First-principles data

When Fe migration by the vacancy mechanism in TiAlN2 (I41/amd) (an ordered alloy, on N's site, paired with a vacancy of N) is calculated with PBEsol on r2SCAN geometries (remark: the same calculation in r2SCAN missed its lab check; a lower path may be missing; diffusion in real samples may be far faster), the Q with thermal equilibrium vacancies (relative to N2) is 6.06 eV. When Al diffusion by exchange with a vacancy in ZrSi2 (Cmcm, No. 63) (on Si's site, paired with a Si vacancy, axes c < a < b, rich limits from the pure elements or spontaneous vacancy formation, competing phases ignored) is calculated with optB86b-vdW on r2SCAN geometries (remark: the same calculation in r2SCAN missed its lab check; diffusion in real samples may be far faster), the Ea for diffusion, equilibrium cv, Zr-rich is 1.22 eV and the Ea for diffusion, equilibrium cv, Si-rich is 2.22 eV. We ran optB86b-vdW on r2SCAN geometries on Bi diffusion by exchange with a vacancy in Al3Ru2 (I4/mmm, No. 139) (Al-substitutional, in a pair with V_Al, rich limits at Δμi = 0 or zero vacancy formation energy, whichever is reached first, without other compounds) (remark: the same calculation in r2SCAN missed its lab check; an upper bound; diffusion in real samples may be far faster) and found that its Ea for diffusion, equilibrium cv, Ru-rich is 2.78 eV and its Ea for diffusion, equilibrium cv, Al-rich is 3.89 eV. When Ge diffusion by exchange with a vacancy in TiRu (Pm-3m, No. 221) (Ti-substitutional, in a pair with V_Ti, rich limits at Δμi = 0 or zero vacancy formation energy, whichever is reached first, without other compounds) is calculated with PBEsol on r2SCAN geometries (remark: the same calculation in r2SCAN missed its lab check; an upper bound; diffusion in real samples may be far faster), the Ea for diffusion, equilibrium cv, Ru-rich is 4.89 eV and the Ea for diffusion, equilibrium cv, Ti-rich is 6.40 eV. We ran RPBE on r2SCAN geometries on Sb diffusion by exchange with a vacancy in TiC (Fm-3m, No. 225) (C-substitutional, in a pair with V_C, rich limits at Δμi = 0 or zero vacancy formation energy, whichever is reached first, without other compounds) (remark: the same calculation in r2SCAN missed its lab check; diffusion in real samples may be far faster) and found that its Ea for diffusion, equilibrium cv, Ti-rich is 2.50 eV and its Ea for diffusion, equilibrium cv, C-rich is 3.00 eV. When Fe diffusion by exchange with a vacancy in HfN (Fm-3m, No. 225) (N-substitutional, in a pair with V_N, rich limits at Δμi = 0 or zero vacancy formation energy, whichever is reached first, without other compounds) is calculated with DFT-r2SCAN (remark: this method missed its lab check; diffusion in real samples may be far faster), the Ea for diffusion, equilibrium cv, Hf-rich is 2.70 eV and the Ea for diffusion, equilibrium cv, N-rich is 3.59 eV. When Sn diffusion by exchange with a vacancy in Al2Au (Fm-3m, No. 225) (Al-substitutional, in a pair with V_Al, rich limits at Δμi = 0 or zero vacancy formation energy, whichever is reached first, without other compounds) is calculated with PBEsol on r2SCAN geometries (remark: the same calculation in r2SCAN missed its lab check; diffusion in real samples may be far faster), the Ea for diffusion, equilibrium cv, Au-rich is 1.87 eV and the Ea for diffusion, equilibrium cv, Al-rich is 2.55 eV. When Mg diffusion by exchange with a vacancy in AlRh (Pm-3m, No. 221) (Al-substitutional, in a pair with V_Al, rich limits at Δμi = 0 or zero vacancy formation energy, whichever is reached first, without other compounds) is calculated with optB86b-vdW on r2SCAN geometries (remark: the same calculation in r2SCAN missed its lab check; diffusion in real samples may be far faster), the Ea for diffusion, equilibrium cv, Rh-rich is 2.11 eV and the Ea for diffusion, equilibrium cv, Al-rich is 3.84 eV. We ran optB86b-vdW on r2SCAN geometries on Ti diffusion by exchange with a vacancy in MoC (P-6m2, No. 187) (Mo-substitutional, in a pair with V_Mo, rich limits at Δμi = 0 or zero vacancy formation energy, whichever is reached first, without other compounds) (remark: the same calculation in r2SCAN missed its lab check; diffusion in real samples may be far faster) and found that its Ea for diffusion, equilibrium cv, Mo-rich is 8.87 eV and its Ea for diffusion, equilibrium cv, C-rich is 8.42 eV. We ran optB86b-vdW on r2SCAN geometries on Zn migration by the vacancy mechanism in WC (P-6m2) (on W's site, paired with a vacancy of W, rich limits set by the pure elements or spontaneous vacancies, ignoring other compounds) (remark: the same calculation in r2SCAN missed its lab check; diffusion in real samples may be far faster) and found that its Ea for diffusion, equilibrium cv, W-rich is 9.16 eV and its Ea for diffusion, equilibrium cv, C-rich is 8.67 eV. When Ir diffusion by exchange with a vacancy in ZrB2 (P6/mmm, No. 191) (Zr-substitutional, in a pair with V_Zr, rich limits at Δμi = 0 or zero vacancy formation energy, whichever is reached first, without other compounds) is calculated with DFT-r2SCAN (remark: this method missed its lab check; may not be converged with the cell's size; diffusion in real samples may be far faster), the Ea for diffusion, equilibrium cv, Zr-rich is 9.30 eV and the Ea for diffusion, equilibrium cv, B-rich is 6.11 eV. We ran RPBE on r2SCAN geometries on K diffusion by exchange with a vacancy in Ti (P63/mmc, No. 194) (Ti-site substitutional–vacancy pair, vacancy also on the Ti site) (remark: the same calculation in r2SCAN missed its lab check on differences between solutes; a structure wasn't relaxed in its final electronic state) and found that its activation energy of diffusion with equilibrium vacancies is 2.23 eV and its activation energy for diffusion with a frozen-in vacancy concentration is 0.15 eV.